{"formula": "Mg3YCu3", "sg": "P63/m, No. 176", "case": "(0001) surface plane, 8.7 Å slab", "xc": "HISS", "N(E) within ~0.2 eV of EF [states/eV per atom]": 0.488}
{"formula": "Rh", "sg": "R-3m, No. 166", "case": "(0001) surface plane, 4.4 Å slab", "xc": "HSE", "N(E) within ~0.2 eV of EF [states/eV per atom]": 0.713}
{"formula": "Co3Ni", "sg": "I4/mmm, No. 139", "case": "(100) surface plane, 7.0 Å slab", "xc": "r²SCAN", "N(E) within ~0.2 eV of EF [states/eV per atom]": 0.889, "spin polarization around the Fermi energy [%]": -69.66, "largest local magnetic moment (spin contribution) [Bohr magnetons]": 2.086}
{"formula": "Hf6In2N", "sg": "P-3m1, No. 164", "case": "(0001) surface plane, 15.3 Å slab", "xc": "DFT-LDA", "N(E) within ~0.2 eV of EF [states/eV per atom]": 1.208}
{"formula": "VPd", "sg": "P4/nmm, No. 129", "case": "(001) surface plane, 5.9 Å slab", "xc": "r2SCAN+D3(BJ)+SOC", "remark": "doubtful", "N(E) within ~0.2 eV of EF [states/eV per atom]": 1.332}
{"formula": "Mg5Bi", "sg": "R32, No. 155", "case": "(10-10) surface plane, 8.0 Å slab", "xc": "HSE", "N(E) within ~0.2 eV of EF [states/eV per atom]": 0.349}
{"formula": "CrRh2", "case": "film with its surfaces parallel to the (010) planes, ~14 Å thick ({10-10} of the parent hexagonal lattice)", "xc": "GGA-PBEsol", "N(E) within ~0.2 eV of EF [states/eV per atom]": 1.337}
{"formula": "Ti6Bi2P", "sg": "P-62m, No. 189", "case": "(10-10) surface plane, 12.5 Å slab", "xc": "r2SCAN+D3(BJ)", "N(E) within ~0.2 eV of EF [states/eV per atom]": 0.801}
{"formula": "SrPt2Si", "sg": "P6222, No. 180", "case": "(11-20) surface plane, 4.1 Å slab", "xc": "HSE12s", "N(E) within ~0.2 eV of EF [states/eV per atom]": 0.291}
{"formula": "Pt5PdGe2Si", "sg": "Amm2, No. 38", "case": "(010) surface plane, 11.4 Å slab", "xc": "r2SCAN+D3(BJ)", "N(E) within ~0.2 eV of EF [states/eV per atom]": 0.326}
{"formula": "Pt3CuAl2", "sg": "P4/mmm, No. 123", "case": "(110) surface plane, 6.0 Å slab", "xc": "HSE12s+SOC", "remark": "doubtful", "N(E) within ~0.2 eV of EF [states/eV per atom]": 0.393}
{"formula": "VRh3", "sg": "P63/mmc, No. 194", "case": "(0001) surface plane, 6.4 Å slab", "xc": "DFT-LDA", "N(E) within ~0.2 eV of EF [states/eV per atom]": 1.240}